DFT results

B1 potassium fluoride
functional: a fit to the RPA's screening (on r²SCAN's bands)
inverse screening length: 1.46 Å⁻¹

KMo₂F₇ (space group Fm-3m)
functional: r²SCAN+U
enthalpy of formation: -2.58 eV per atom

Hg₃AlAsTe₃ (space group R3m)
functional: HSE06
theoretical smallest direct band-gap energy Eg,dir: 0.56 eV

ordered Na₀.₇₅Li₀.₂₅ReO₄ (space group P1)
functional: HSE06
volume: 18.7 Å³/atom

RbCuS (space group Pnma)
functional: PBE
theoretical smallest direct band-gap energy Eg,dir: 1.81 eV

RbPaS₃ (space group Pm-3m)
functional: r²SCAN+rVV10, from the elastic constants
polycrystalline P-wave velocity VP: 4.91 km/s
vt (polycrystal): 2.68 km/s
ΘD (elastic): 280 K

NaSbO₂(OH)₂ (space group P2₁2₁2)
functional: r²SCAN+rVV10
enthalpy of formation: -1.54 eV per atom

Na₂TcI₆ (space group R-3)
functional: r²SCANh
energy gap at the r²SCANh level: 1.90 eV
r²SCANh direct–fundamental gap difference: 0.00 eV

Ti₂Ge₃O₁₀ (space group Cm), ion: Li, by: interstitial, directions: 1
functional: a learned potential (on structures that it relaxed and DFT didn't)
Li interstitial migration barrier (MLIP): 0.12 eV

Gd₆S₁₁ (space group Pm)
functional: PBE
net magnetic moment μ: 0.00 μB per atom

Ra₃TeF₄ (space group P4/mmm)
functional: r²SCANh
volume: 26.4 Å³/atom

Na₂SnSe₂ (space group P-3m1)
functional: r²SCAN+rVV10
theoretical Eg: 1.04 eV